[RPBE + harmonic transition-state theory on rescaled r²SCAN geometries and vibrations] cubic CoSi2 (cobalt silicide) (space group No. 225), B diffusing interstitially, at rest B takes a site of Co and pushes that atom out, under 1 bar each of B2H6 and H2, as if the solution stayed dilute and no compound formed (remark: not checked against measurements; the lowest interstitial has a host atom off its site, which may take a high barrier to reach; in the undisturbed crystal it would dissolve less, bind to vacancies much more strongly and perhaps move faster; reaching this path from the most stable site may cost more): log10 permeability in atoms/(m·s) at 100 °C = -10.4